First-principles data

compound, space group, theory, remark, highest-frequency Γ mode without LO–TO splitting [cm-1]
PtAg3, C2/m, HSE06, without LO-TO splitting, 174